DFT results

At the harmonic transition-state theory on r²SCAN+rVV10//rev-vdW-DF2 level, N(CH3)2(ads) → CH3NCH2(ads) + H(ads) on Al-terminated Ni2Al3(10-11) (remark: the same calculation in rev-vdW-DF2 missed its lab check on barriers; the barrier may be too low, as DFT didn't follow the whole path) shows a log10 of the forward rate constant in s⁻¹ (200 °C) of 2.7, a log10 of the forward rate constant in s⁻¹ (300 °C) of 4.6, a log10 of the forward rate constant in s⁻¹ (400 °C) of 6.0 and a log10 of the backward rate constant in s⁻¹ (300 °C, per site at unit coverages) of 1.9. At the harmonic transition-state theory on r²SCAN+rVV10//rev-vdW-DF2 level, the reaction Al(iPr-amd)Cl2* → Al(iPr-amd)Cl* + Cl* on Al-terminated NiAl(100) (iPr-amd: N,N'-diisopropylacetamidinate) (remark: the same calculation in rev-vdW-DF2 missed its lab check on barriers) shows a log10 of the forward rate constant in s⁻¹ (200 °C) of 8.6, a log10 of the forward rate constant in s⁻¹ (300 °C) of 9.4, a log10 of the forward rate constant in s⁻¹ (400 °C) of 10.0, a log10 of the backward rate constant in s⁻¹ (300 °C, per site at unit coverages) of 5.5 and a log10 of the reaction probability per collision from the gas (300 °C) of 0.0.